First-principles data

1. Pd(111)/scheelite-structured BaWO$_{4}$(001): r2SCAN+rVV10 (remark: this method failed a lab check: a work of adhesion's change between two substrates) W$_{sep}$ 0.70 J/m², min(W$_{sep}$, 2γ_metal) 0.70 J/m², Young–Dupré contact angle 129 degrees
2. cubic LaRu$_{2}$(111) on rhombohedral Ti$_{5}$Al$_{2}$C$_{3}$(0001): r2SCAN+rVV10 W$_{sep}$ 3.00 J/m², closest atomic contact across the interface 2.56 angstrom, contact potential -2.05 eV
3. δ-NbN(100)/cubic HfPdSn(100) contact: r2SCAN+rVV10 with HSE06 band edges (remark: this method failed a lab check: a barrier's change between two metals on one substrate) Schottky barrier Φ$_{n}$ 0.21 eV, Schottky barrier Φ$_{p}$ 0.38 eV
4. film of amorphous Ga$_{2}$Ge$_{2}$O$_{7}$ on 4H-SiC: r2SCAN (remark: a learned potential made the glass) insulator density 4.064 g/cm3, relative permittivity of the insulating film at optical frequencies 2.834
5. P-3m1 Sb2Te(0001) on F-43m CuCl(110): r2SCAN+rVV10 closest atomic contact across the interface 2.48 angstrom, interface dipole potential -0.50 eV
6. orthorhombic V$_{3}$B$_{4}$(112) on rhombohedral Cs$_{2}$O(0001): r2SCAN+rVV10 closest atomic contact across the interface 3.52 angstrom, interface dipole potential 3.21 eV
7. tetragonal YSi$_{2}$(001) on ilmenite-type CaSnO$_{3}$(0001): r2SCAN+rVV10 (remark: this method failed a lab check: work of separation) W$_{sep}$ 0.66 J/m²
8. cubic RbI(100) on orthorhombic Sr$_{3}$P$_{4}$(110): r2SCAN+rVV10 W$_{sep}$ 0.44 J/m², closest atomic contact across the interface 3.17 angstrom, interface dipole potential -1.15 eV